Calculated properties

Q: What does r2SCAN+rVV10 give for the reaction Al* + 3 F* + H2(g) → Al vacancy + AlHF2(g) + HF(g) at a top Al atom (originally bonded to 5 F) on α-AlF3(01-12) at its fivefold site (1.92 nm² cell) (remark: this method missed its lab check on which materials etch)?
A: The net reaction energy per atom removed is 7.32 eV.

Task: estimate the ωB97M-V//ωB97X-D3(BJ) result for the gas-phase dissociation Ir(acac)(CO)2⁻ → Ir(CO)2 + acac⁻ (acac: acetylacetonato) (remark: not checked against measurements).
Answer: ΔE of dissociation at 0 K 2.09 eV

Q: What does HSE06 give for HfO2 in the polar orthorhombic Pca2_1 structure with Sc replacing 6.25% of the cations and O vacancies on 1.56% (compensating) and 3.12% (uncompensated) of the O sites (stress-free, one quasi-random Hf30Sc2O61 cell) (remark: not checked against measurements)?
A: The average clamped static dielectric constant is 20.9, the average high-frequency dielectric constant ε∞ is 4.68, the static k value along the long a-axis at fixed strain is 18.5, the ε22^S (static) is 22.0 and the static relative permittivity εr along the polar c-axis at constant strain is 22.2.

Q: What does r2SCAN give for an In atom (with a share of the trapped electrons; neighbours O at 2.13, 2.18, 2.22 and 2.25 Å; nearest metal Ga at 2.86 Å; 1.76 Å from the defect) at an O vacancy (charge 0; the missing O was bonded to 1 In, 1 Ga and 1 Zn; nearest metals Ga at 1.4 Å, In at 1.8 Å, Zn at 2.4 Å, Zn at 3.2 Å and Zn at 3.3 Å) in amorphous In-Ga-Zn oxide (In:Ga:Zn = 1:1:2) (remark: such values missed their lab check, which had only other elements; a learned potential made the glass)?
A: The nuclear quadrupole interaction constant C_Q(¹¹⁵In) is 333 MHz and the electric field gradient asymmetry parameter is 0.22.

Q: What does a collision-limit estimate on ωB97M-V//PBE0-D3(BJ) give for the gas-phase reaction In(OMe) → In + OMe (remark: not checked against measurements; spin-orbit coupling is treated only roughly)?
A: The upper-limit estimate of log10(k∞ / s⁻¹) at T = 200 °C is -20.5, the upper-limit estimate of log10(k∞ / s⁻¹) at T = 300 °C is -14.2 and the upper-limit estimate of log10(k∞ / s⁻¹) at T = 400 °C is -9.8.

Task: estimate the PBEsol ΔSCF on r2SCAN geometries result for the hydrogen-vacancy pair (H_{i}–V_{O}) in α-Al2O3 [R-3c] (charge -1, atom: Al with 1 H at 1.78 Å and 4 O at 1.92 to 2.14 Å, 1.4 Å from the defect) (remark: such values missed their lab check, which had only other elements).
Answer: ΔBE(Al 2p) vs. defect-free bulk -1.11 eV

Q: What does r2SCAN-D4/SMD//B3LYP-D4 with no outer waters give for the aqueous conversion of [Zn(C3H10N2)(H2O)4]²⁺ (octahedral, singlet, ligand bound by 2 amine N) to [Zn(C3H10N2)(H2O)3]²⁺ (trigonal bipyramidal, singlet, ligand bound by 2 amine N) (balanced by liquid water; ligand, in any protonation state: 1,3-diaminopropane) (remark: not checked against measurements)?
A: The standard-state Gibbs free energy change (25 °C) is 3.5 kJ mol⁻¹.

Q: What does ωB97M-V//ωB97X-D3(BJ) give for the gas-phase dissociative ionization e⁻ + Rh(PMe3) → Rh + PMe3⁺ + 2 e⁻ (remark: not checked against measurements; a ground state's spin is unsure; an atom's spin-orbit lowering may be too small)?
A: The thermochemical threshold at 0 K is 10.01 eV.

Task: estimate the scalar-relativistic ωB97M-V result for a two-atom system of uncharged Br and Cd in free space (lowest electronic state found, relative to the separate atoms) (remark: not checked against measurements).
Answer: E_int at R = 0.7 Å 827.2 eV, E_int at R = 0.8 Å 508.8 eV, E_int at R = 0.9 Å 311.2 eV, E_int at R = 1 Å 192.0 eV, E_int at R = 1.1 Å 121.1 eV and E_int at R = 1.2 Å 77.87 eV

Task: estimate the PBEsol on r2SCAN geometries result for substitutional Y on the Ga site at the (111) intrinsic stacking fault in gallium nitride GaN [F-43m] (charge 0) (remark: not checked against measurements).
Answer: segregation energy at the site closest to the fault plane (negative = bound) -0.145 eV

Q: What does r2SCAN+rVV10 give for wurtzite AlN with Lu on 33.3% of the cation sites ((0001) film at +1% biaxial strain, one quasi-random Al32Lu16N48 cell, single domain) (remark: not checked against measurements)?
A: The stiffness tensor element c11 is 276 GPa, the stiffness tensor element c12 is 133 GPa, the stiffness tensor element c13 is 125 GPa, the stiffness tensor element c33 is 212 GPa and the stiffness tensor element c44 is 96 GPa.

Q: What does ωB97M-V//ωB97X-D3(BJ) give for the gas-phase dissociative ionization e⁻ + AuMe(CNMe) → AuMe + CNMe⁺ + 2 e⁻ (CNMe: methyl isocyanide) (remark: not checked against measurements)?
A: The thermochemical threshold at 0 K is 13.25 eV.

Task: estimate the r2SCAN+rVV10 result for N-doped m-ZrO2 (P21/c), 3.12% of anion sites substituted, with 1.56% compensating O vacancies (stress-free, Zr32O61N2 cell).
Answer: effective coordination number of Zr 6.6, average first-shell bond length of Zr 2.142 Å, effective coordination number of N 3.8, average first-shell bond length of N 2.141 Å, effective coordination number of O 3.4 and average first-shell bond length of O 2.143 Å

Q: What does r2SCAN give for phosphorus at the gallium position in β-Ga2O3 [C2/m] (charge +2, at a 4-fold site of Ga, Cs symmetry, local vibrational mode: the highest of 4) (remark: its lab check passed, but had no case like this)?
A: The harmonic vibrational frequency is 1006 cm^-1.

Task: estimate the rev-vdW-DF2 result for In_Bi in free-standing monolayer BiOCl (remark: one charge is never the lowest in HSE06 (negative U); such values missed their lab check).
Answer: acceptor ionization energy (0/-) 2.68 eV, charge-state transition level (0/-) under the CBM 0.07 eV, defect level ε(0/-1) with respect to the vacuum level -4.98 eV, charge-state transition level (-/2-) referenced to the VBM 2.41 eV, charge-state transition level (-/2-) under the CBM 0.35 eV and defect level ε(-1/-2) with respect to the vacuum level -5.25 eV

Q: What does harmonic transition-state theory on r2SCAN+rVV10//rev-vdW-DF2 give for the reaction Cu(acac)2* → Cu(acac)* + acac* on Al-terminated θ-CuAl2(001) precovered with 2.7 C2H5 per nm² (1.83 nm² cell, acac: acetylacetonate) (remark: the same calculation in rev-vdW-DF2 missed its lab check on clean surfaces' barriers; the saddle has no imaginary mode on a rigid slab; the surface itself rearranges; may be too fast, as any rise to the separated fragments isn't counted)?
A: The log10(reaction probability per collision from the gas) at 300 °C, site blocking by the layer ignored is 0.0.

Q: What does DD-PBE0 give for interstitial O in amorphous In-Ga-Zn oxide (In:Ga:Zn = 2:3:1) (at a site where it rests at charge 0 as a peroxide ion, with O bonded to Ga at 1.95 Å, In at 2.11 Å, and O bonded to Ga at 2.09 Å, In at 2.17 Å, In at 2.27 Å) (remark: a learned potential made the glass; not checked against measurements, and a related check on crystals missed; a single hole may be bound too weakly; one site in one model; a lower form of another sort isn't counted)?
A: The correlation energy U is -1.30 eV.

Task: estimate the RPBE//r2SCAN+rVV10 result for the removal of one surface atom as SiH(g) on Si(100) 2×1 with both atoms of every dimer bearing one H (1.18 nm² cell) (remark: not checked against measurements; an upper bound).
Answer: energy cost of removal at the easiest site found, with any ligands abstracted from the surface 6.04 eV

Task: estimate the r2SCAN on r2SCAN+rVV10 geometries result for the reaction Si-H + HF → Si-F + H2 of one molecule with one Si-H bond in a-SiCN:H with 39 at.% H (modeled as Si36N22C28H54) (at one 1.5 Å bond picked for a low product, with the attacked Si bonded to 1 H, 2 N and 1 C, and the leaving H to 1 Si) (remark: the same calculation in r2SCAN+rVV10 missed its lab check on reaction energies; the glass is a bond-switching model).
Answer: final-state energy relative to the free reactant molecule and pristine glass (by-product in the gas phase, negative if exoergic) -1.59 eV

Q: What does r2SCAN give for an O atom (bonded to 1 Ga and 3 Zn; to 1 Ga and 2 Zn without the defect; 3.21 Å from the defect) at interstitial H (charge -1; as a hydroxyl; nearest metals Ga at 2.3 Å, Zn at 2.3 Å, Zn at 2.4 Å, Zn at 2.6 Å and Zn at 2.7 Å) in gallium zinc oxide (amorphous, 1 Ga per 2 Zn) (remark: not checked against measurements; a learned potential made the glass; metals trap two of the electrons, and in HSE06 such forms are almost never as stable as charge +1; includes a lasting rearrangement of the glass; without the cell's charged background, about 0.2 eV higher per unit of positive charge; with the core hole its sign may differ)?
A: The O 1s XPS binding energy shift (initial-state approximation) referenced to the mean of all O sites in the defect-free film is -0.26 eV and the initial-state oxygen 1s core-electron binding energy minus that of the same atom without the defect is 0.43 eV.

Task: estimate the optB88-vdW//r2SCAN+rVV10 result for (diisopropylamino)silane adsorbed on a full inhibitor layer of aniline (bound by aniline → C6H6N* + ½ H2; 2.0 per nm²) on W(110) (clean surface) (1.48 nm² cell) (remark: not checked against measurements).
Answer: E_ads of the molecule (negative = bound) -3.09 eV

Task: estimate the HSE06//r2SCAN+rVV10 result for the reaction NH2(surface) + HF(g) → F(surface) + NH3(g) on rearranged NH2/NH-terminated amorphous Si3N4 after replacement of 3.4 NH2/nm² with F (1.16 nm² cell) (remark: not checked against measurements; its edge-sharing tetrahedra may be unusually reactive; one patch of a glass that a learned potential made).
Answer: average reaction energy from zero to this coverage -0.91 eV and average reaction energy from 2.6 per nm² to this coverage -0.60 eV

Task: estimate the RPBE ΔSCF on r2SCAN+rVV10 geometries result for a C atom (bonded to 2 O and C) of intact adsorbed acetic acid on bare Cu(111) slab (coverage 1.14 per nm²).
Answer: C 1s core-electron binding energy (CEBE) from EF on a scale anchored to one measured line 287.61 eV

Q: What does r2SCAN give for CrB-type WB (remark: not checked against measurements)?
A: The G/A (ballistic) across (001) is 1.23 ×10¹⁵ S/m², the G/A (ballistic) across (100) is 0.924 ×10¹⁵ S/m², the G/A (ballistic) across (010) is 0.982 ×10¹⁵ S/m², the G/A (ballistic) across (110) is 0.944 ×10¹⁵ S/m², the G/A (ballistic) across (101) is 1.06 ×10¹⁵ S/m² and the G/A (ballistic) across (011) is 1.19 ×10¹⁵ S/m².

Task: estimate the HSE06 result for substitutional Cl on the S sublattice next to an adjacent V_S in the same S sublayer of unsupported monolayer 2H-MoS2 (remark: not checked against measurements).
Answer: binding energy Eb (> 0 is attractive) for neutral defects 0.60 eV

Q: What does rev-vdW-DF2//r2SCAN+rVV10 give for the reaction C3H9OSi* + H* → C3H10OSi at a full inhibitor layer of (dimethylamino)trimethylsilane (bound by SiMe3(NMe2) + H* → SiC3H9* + C2H7N; 2.8 per nm²) on amorphous SiO2 surface bearing 4.1 OH groups per nm² (1.45 nm² cell) (remark: r2SCAN+rVV10 missed its lab check on layers' densities and losses; a lower path may exist; an unconfirmed saddle; one patch of a glass that a learned potential made; the slab has a lower form)?
A: The Ea is 1.39 eV.

Task: estimate the PBE0-D3(BJ)//ωB97X-D3(BJ) result for the gas-phase ion-pair formation e⁻ + HtBu-amd → (CH3)3CNHC(CH2)NC(CH3)3⁺ (rearranged) + H⁻ + e⁻ (parent molecule: N,N'-di-tert-butylacetamidine) (remark: not checked against measurements).
Answer: thermochemical threshold at 0 K 9.06 eV

Q: What does r2SCAN-D4//ωB97X-D3(BJ) give for the gas-phase DEA reaction WCl3Br2 + e⁻ → WCl3Br⁻ + Br (remark: not checked against measurements)?
A: The thermochemical threshold at 0 K is 0.27 eV.

Q: What does ωB97M-V/C-PCM//B3LYP-D4 give for the aqueous Si(OH)3-CH2SiH3 + OH⁻ reaction (Si-C bond broken, SiC or SiCO cluster model) (1 further explicit water, etchant at 1 mol/L, associative path) (remark: this method missed its lab check; with so few waters the separated reactants lie too high, so the etchant seems too reactive)?
A: The ΔGRC relative to isolated reactants (T = 25 °C) is -33.2 kJ mol⁻¹, the free energy of TS1 (Si–O formation with H transfer) relative to the isolated reactants at 25 °C is 12.0 kJ mol⁻¹, the free energy of the adduct intermediate relative to the isolated reactants at 25 °C is -10.0 kJ mol⁻¹, the ΔG of TS2 vs. separated reactants (Si–C cleavage + H transfer, 25 °C) is 45.5 kJ mol⁻¹ and the G(product complex) − G(separated reactants) at 25 °C is -108.5 kJ mol⁻¹.

Q: What does PBEsol ΔSCF on r2SCAN+rVV10 geometries give for a C atom (bonded to O and Mn; one of 10 alike) of gaseous dimanganese decacarbonyl (Mn2(CO)10) (isolated molecule) (remark: its lab check passed, but lacked some of these elements)?
A: The C 1s binding energy (referenced to the vacuum level, calibrated to one measured line) is 293.59 eV and the EB(C 1s) − EB(C 1s of C bonded to 4 H in gas-phase CH4) is 2.75 eV.

Task: estimate the r2SCAN ΔSCF result for interstitial O in 4H-SiC [P63mc] (4H polytype, charge -2, atom: O with 4 Si at 1.77 to 1.79 Å and 2 C at 2.31 Å, part of the defect) (remark: such values missed their lab check).
Answer: ΔEB(O 1s) relative to O_C (q = +2) -4.58 eV, initial-state O 1s binding-energy shift with respect to the O_C defect with charge +2 -5.44 eV and final-state component of the O 1s CLS (vs. O_C with q = +2) 0.86 eV

Task: estimate the r2SCAN-D4/SMD//B3LYP-D4 result for the aqueous cleavage of the Sn-O bond of Sn(OH)3-OSn(OH)3 (a cluster model of SnO2) by NH3 (3 further explicit waters, etchant at 1 mol/L, a path on which the metal first binds the new group) (remark: this method missed its lab check; includes the metal's uptake of water; the metal may hold too few waters; forms with a further bridge, which can be much lower, were left out).
Answer: ΔGRC relative to isolated reactants (T = 25 °C) -107.1 kJ mol⁻¹, ΔG of TS1 for Sn-N bond formation at 25 °C with respect to the separate reactants -65.7 kJ mol⁻¹, ΔG(INT) relative to isolated reactants (bond unbroken, new metal-bound group other than H₂O, T = 25 °C) -137.0 kJ mol⁻¹, Gibbs energy at 25 °C of the second transition state, where the tin–oxygen bond breaks, referenced to infinitely separated reactants -78.7 kJ mol⁻¹ and G(product complex) − G(separated reactants) at 25 °C -85.7 kJ mol⁻¹